Computed values

Calculations on the Sr-Ca-Pd compound SrCa4Pd5 (P4/mmm) with r²SCAN yield a Sr 4d projected DOS at the Fermi level (states/eV per Sr atom) of 0.40, a Ca 3d projected DOS at the Fermi level (states/eV per Ca atom) of 0.26 and a Pd 4d projected DOS at the Fermi level (states/eV per Pd atom) of 0.13.
With r²SCAN, we obtain for the Pd-Au-Sn compound Pd4AuSn (C2/m) a Pd 4d projected DOS at the Fermi level (states/eV per Pd atom) of 0.32, an Au 5d projected DOS at the Fermi level (states/eV per Au atom) of 0.11, a Sn 5s projected DOS at the Fermi level (states/eV per Sn atom) of 0.13 and a Sn 5p projected DOS at the Fermi level (states/eV per Sn atom) of 0.30.
With r²SCAN, we obtain for Ce2FeIr3Si4 (P-4m2) a Ce 5d projected DOS at the Fermi level (states/eV per Ce atom) of 0.29, a Ce 4f projected DOS at the Fermi level (states/eV per Ce atom) of 1.08, a Fe 3d projected DOS at the Fermi level (states/eV per Fe atom) of 0.50, an Ir 5d projected DOS at the Fermi level (states/eV per Ir atom) of 0.15 and a Si 3p projected DOS at the Fermi level (states/eV per Si atom) of 0.11.
With r²SCAN, we obtain for the Mn-Pt-Ga compound MnPt9Ga2 (P4/mmm) a Mn 3d projected DOS at the Fermi level (states/eV per Mn atom) of 0.33, a Pt 5d projected DOS at the Fermi level (states/eV per Pt atom) of 0.86, a Ga 4s projected DOS at the Fermi level (states/eV per Ga atom) of 0.13 and a Ga 4p projected DOS at the Fermi level (states/eV per Ga atom) of 0.11.
With r²SCAN, we obtain for Ba4Rh3NbO12 (barium rhodium niobium oxide) (R-3m) a Ba 5d projected DOS at the Fermi level (states/eV per Ba atom) of 0.007, a Rh 4d projected DOS at the Fermi level (states/eV per Rh atom) of 0.29, a Nb 4d projected DOS at the Fermi level (states/eV per Nb atom) of 0.018 and an O 2p projected DOS at the Fermi level (states/eV per O atom) of 0.061.
With r²SCAN, we obtain for the Sr-Au-Zn-Ga compound Sr2AuZn4Ga3 (P-4m2) a Sr 4d projected DOS at the Fermi level (states/eV per Sr atom) of 0.76, an Au 5d projected DOS at the Fermi level (states/eV per Au atom) of 0.098, a Zn 3d projected DOS at the Fermi level (states/eV per Zn atom) of 0.014, a Ga 4s projected DOS at the Fermi level (states/eV per Ga atom) of 0.040 and a Ga 4p projected DOS at the Fermi level (states/eV per Ga atom) of 0.62.
With r²SCAN, we obtain for NbRuGe (niobium ruthenium germanide) (Ima2) a Nb 4d projected DOS at the Fermi level (states/eV per Nb atom) of 0.92, a Ru 4d projected DOS at the Fermi level (states/eV per Ru atom) of 0.70, a Ge 4s projected DOS at the Fermi level (states/eV per Ge atom) of 0.013 and a Ge 4p projected DOS at the Fermi level (states/eV per Ge atom) of 0.11.
Calculations on the Ti-V-Rh compound Ti5VRh6 (Immm) with r²SCAN yield a Ti 3d projected DOS at the Fermi level (states/eV per Ti atom) of 0.72, a V 3d projected DOS at the Fermi level (states/eV per V atom) of 0.75 and a Rh 4d projected DOS at the Fermi level (states/eV per Rh atom) of 0.26.
Calculations on the Eu-Cu compound EuCu (Pm-3m) with r²SCAN yield a Eu 5d projected DOS at the Fermi level (states/eV per Eu atom) of 0.91, a Eu 4f projected DOS at the Fermi level (states/eV per Eu atom) of 0.70 and a Cu 3d projected DOS at the Fermi level (states/eV per Cu atom) of 0.074.
With r²SCAN, we obtain for Rh6Al2B (rhodium aluminum boride) (Fm-3m) a Rh 4d projected DOS at the Fermi level (states/eV per Rh atom) of 0.69, an Al 3p projected DOS at the Fermi level (states/eV per Al atom) of 0.11 and a B 2p projected DOS at the Fermi level (states/eV per B atom) of 0.19.
With r²SCAN, we obtain for the Ta-Co-Ru compound Ta6CoRu5 (C2/m) a Ta 5d projected DOS at the Fermi level (states/eV per Ta atom) of 0.55, a Co 3d projected DOS at the Fermi level (states/eV per Co atom) of 0.30 and a Ru 4d projected DOS at the Fermi level (states/eV per Ru atom) of 0.37.
With r²SCAN, we obtain for Y5SiSe4 (I4/m) an Y 4d projected DOS at the Fermi level (states/eV per Y atom) of 0.66, a Si 3p projected DOS at the Fermi level (states/eV per Si atom) of 0.11 and a Se 4p projected DOS at the Fermi level (states/eV per Se atom) of 0.069.
Calculations on the La-Au-Sn compound La3Au2Sn4 (C2/m) with r²SCAN yield a La 5d projected DOS at the Fermi level (states/eV per La atom) of 0.98, a La 4f projected DOS at the Fermi level (states/eV per La atom) of 0.075, an Au 5d projected DOS at the Fermi level (states/eV per Au atom) of 0.085, a Sn 5s projected DOS at the Fermi level (states/eV per Sn atom) of 0.024 and a Sn 5p projected DOS at the Fermi level (states/eV per Sn atom) of 0.22.
Calculations on Mg2Ir3Zn6 (C2/m) with r²SCAN yield an Ir 5d projected DOS at the Fermi level (states/eV per Ir atom) of 0.61 and a Zn 3d projected DOS at the Fermi level (states/eV per Zn atom) of 0.011.
Calculations on YScPt4Ga2 (P-6m2) with r²SCAN yield an Y 4d projected DOS at the Fermi level (states/eV per Y atom) of 0.55, a Sc 3d projected DOS at the Fermi level (states/eV per Sc atom) of 0.64, a Pt 5d projected DOS at the Fermi level (states/eV per Pt atom) of 0.19, a Ga 4s projected DOS at the Fermi level (states/eV per Ga atom) of 0.044 and a Ga 4p projected DOS at the Fermi level (states/eV per Ga atom) of 0.64.
With r²SCAN, we obtain for the Zr-Ta-Os compound ZrTaOs (Imma) a Zr 4d projected DOS at the Fermi level (states/eV per Zr atom) of 0.55, a Ta 5d projected DOS at the Fermi level (states/eV per Ta atom) of 0.50 and an Os 5d projected DOS at the Fermi level (states/eV per Os atom) of 0.94.
With r²SCAN, we obtain for Ti4SnSiC2 (P-6m2) a Ti 3d projected DOS at the Fermi level (states/eV per Ti atom) of 0.67, a Sn 5s projected DOS at the Fermi level (states/eV per Sn atom) of 0.013, a Sn 5p projected DOS at the Fermi level (states/eV per Sn atom) of 0.15, a Si 3p projected DOS at the Fermi level (states/eV per Si atom) of 0.21 and a C 2p projected DOS at the Fermi level (states/eV per C atom) of 0.041.
Calculations on Bi3Te4 (C2/m) with r²SCAN+rVV10 yield a Bi 6s projected DOS at the Fermi level (states/eV per Bi atom) of 0.007, a Bi 6p projected DOS at the Fermi level (states/eV per Bi atom) of 0.61, a Te 5s projected DOS at the Fermi level (states/eV per Te atom) of 0.045 and a Te 5p projected DOS at the Fermi level (states/eV per Te atom) of 0.13.
With r²SCAN, we obtain for the Li-Mg-Pd-Sn compound LiMgPdSn (F-43m) a Pd 4d projected DOS at the Fermi level (states/eV per Pd atom) of 0.18, a Sn 5s projected DOS at the Fermi level (states/eV per Sn atom) of 0.038 and a Sn 5p projected DOS at the Fermi level (states/eV per Sn atom) of 0.61.
Calculations on WIr5Ga4 (P4/mmm) with r²SCAN yield a W 5d projected DOS at the Fermi level (states/eV per W atom) of 0.64, an Ir 5d projected DOS at the Fermi level (states/eV per Ir atom) of 0.37, a Ga 4s projected DOS at the Fermi level (states/eV per Ga atom) of 0.045 and a Ga 4p projected DOS at the Fermi level (states/eV per Ga atom) of 0.10.
Calculations on Ta2MoIr (Fm-3m) with r²SCAN yield a Ta 5d projected DOS at the Fermi level (states/eV per Ta atom) of 0.75, a Mo 4d projected DOS at the Fermi level (states/eV per Mo atom) of 0.27 and an Ir 5d projected DOS at the Fermi level (states/eV per Ir atom) of 0.76.
With r²SCAN, we obtain for the Y-Sc-Pt compound YScPt2 (P2_1/m) an Y 4d projected DOS at the Fermi level (states/eV per Y atom) of 0.65, a Sc 3d projected DOS at the Fermi level (states/eV per Sc atom) of 0.57 and a Pt 5d projected DOS at the Fermi level (states/eV per Pt atom) of 0.13.
With r²SCAN, we obtain for the Ca-Pd-Ag compound Ca3Pd3Ag (Cmcm) a Ca 3d projected DOS at the Fermi level (states/eV per Ca atom) of 0.28, a Pd 4d projected DOS at the Fermi level (states/eV per Pd atom) of 0.13 and an Ag 4d projected DOS at the Fermi level (states/eV per Ag atom) of 0.048.
With r²SCAN, we obtain for La4Ni3C5 (lanthanum nickel carbide) (C2/m) a La 5d projected DOS at the Fermi level (states/eV per La atom) of 0.64, a La 4f projected DOS at the Fermi level (states/eV per La atom) of 0.076, a Ni 3d projected DOS at the Fermi level (states/eV per Ni atom) of 0.41 and a C 2p projected DOS at the Fermi level (states/eV per C atom) of 0.21.